Calculated properties

Within r²SCAN, ordered Sc0.75In0.25N (space group C2/c) is found to have a volume of 11.8 Å³/atom. B2AsSb (space group Aem2) was studied in r²SCAN, where its volume equals 15.8 Å³/atom.